{"compound": "amorphous ternary oxide containing gallium and zinc in a mole ratio of 5 to 1", "system": "Ga atom (neighbours O at 1.80, 1.81 and 1.82 Å; H at 1.66 Å; nearest metal Ga at 3.06 Å; 1.66 Å from the defect) at an O vacancy holding one H (charge +1; as H on metal; the missing O was bonded to 3 Ga and 1 Zn; nearest metals Ga at 1.7 Å, Ga at 2.1 Å, Ga at 2.3 Å, Zn at 2.8 Å and Ga at 3.5 Å)", "method": "r2SCAN ΔSCF", "remark": "not checked against measurements; a learned potential made the glass; without the cell's charged background, about 0.2 eV higher per unit of positive charge", "Ga 2p chemical shift in binding energy, referenced to the average of all Ga sites in the defect-free film [eV]": 0.28}
{"compound": "SiO2/GaN(1-100) stack", "system": "Ga atom (bonded to 1 H at 1.54 Å and 3 N at 1.96 to 2.01 Å; bonded to the added H; 0.7 Å into the GaN from the interface) at an N vacancy with added 2 H (charge +1; 0.3 Å into the amorphous SiO2 from the interface) in a stack", "method": "PBEsol ΔSCF on HSE06 geometries", "remark": "atoms' shifts narrowly missed their lab check; one small model of the interface; atoms move off their sites; a lower structure may be missing", "ΔBE(Ga 2p) vs. the interior average of defect-free GaN [eV]": 0.25, "initial-state term of the Ga 2p XPS chemical shift, measured from the mean peak position within the GaN layer of the defect-free model [eV]": 0.12, "Ga 2p core-level shift due to final-state screening, measured from the interior average of the GaN with the defect absent [eV]": 0.13}
{"compound": "amorphous indium gallium zinc oxide with an atomic ratio of In:Ga:Zn = 1:4:1", "system": "Ga atom (neighbours O at 1.81, 1.85, 1.90 and 2.02 Å; nearest metal Ga at 3.15 Å; 1.64 Å from the defect) at an O vacancy (charge +2; the missing O was bonded to 3 Ga; nearest metals Ga at 1.6 Å, Ga at 2.3 Å, Ga at 3.0 Å, Ga at 3.2 Å and Ga at 3.3 Å)", "method": "LAK ΔSCF on r2SCAN geometries", "remark": "not checked against measurements; a learned potential made the glass; includes a lasting rearrangement of the glass; without the cell's charged background, about 0.2 eV higher per unit of positive charge", "Ga 2p chemical shift in binding energy, referenced to the average of all Ga sites in the defect-free film [eV]": 0.38}
{"compound": "amorphous ternary oxide containing gallium and zinc in a mole ratio of 1 to 1", "system": "Ga atom (neighbours O at 1.82, 1.82, 1.84 and 1.89 Å; nearest metal Ga at 3.03 Å), defect-free quenched configuration #5", "method": "r2SCAN ΔSCF", "remark": "not checked against measurements; a learned potential made the glass", "Ga 2p chemical shift in binding energy, referenced to the average of all Ga sites in the defect-free film [eV]": 0.06}
{"compound": "zinc-blende GaP", "space_group": "F-43m, No. 216", "system": "V_P–H_i center, charge +2, atom: Ga with 3 P at 2.29 to 2.30 Å, 2.8 Å from the defect", "method": "HSE06 ΔSCF on r2SCAN geometries", "remark": "such values missed their lab check, which had only other elements; one k-point can split like atoms by about 0.3 eV", "Ga 2p XPS chemical shift relative to the defect-free host [eV]": 1.25}
{"compound": "amorphous ternary oxide containing indium and gallium in a mole ratio of 2 to 1", "system": "Ga atom (neighbours O at 1.89, 1.89, 1.90 and 2.16 Å; H at 1.69 Å; nearest metal Ga at 3.09 Å; 1.69 Å from the defect) at interstitial H (charge -1; as H on metal; nearest metals Ga at 1.7 Å, In at 2.2 Å, In at 2.8 Å, Ga at 2.9 Å and Ga at 3.1 Å)", "method": "r2SCAN ΔSCF", "remark": "not checked against measurements; a learned potential made the glass; the structure isn't a minimum in HSE06; usually not the lowest form at this charge; without the cell's charged background, about 0.2 eV higher per unit of positive charge", "Ga 2p chemical shift in binding energy, referenced to the average of all Ga sites in the defect-free film [eV]": -0.33}
{"compound": "amorphous indium gallium zinc oxide with an atomic ratio of In:Ga:Zn = 2:3:1", "system": "Ga atom (with a share of the trapped electrons; neighbours O at 1.83, 1.90 and 1.90 Å; nearest metal In at 2.59 Å; 2.18 Å from the defect) at an O vacancy (charge 0; the missing O was bonded to 2 In, 1 Ga and 1 Zn; nearest metals In at 1.9 Å, Ga at 2.2 Å, Zn at 2.4 Å, In at 2.8 Å and Ga at 3.5 Å)", "method": "r2SCAN ΔSCF", "remark": "not checked against measurements; a learned potential made the glass", "Ga 2p chemical shift in binding energy, referenced to the average of all Ga sites in the defect-free film [eV]": -1.01}
{"compound": "sapphire (Al2O3)", "system": "Ga_Al–N_O center, charge +3, atom: Ga with 5 O at 1.82 to 2.12 Å, part of the defect", "method": "PBEsol ΔSCF on r2SCAN geometries", "remark": "such values missed their lab check, which had only other elements", "Ga 2p core-level shift with respect to Ga_Al in the 0 charge state [eV]": 1.42}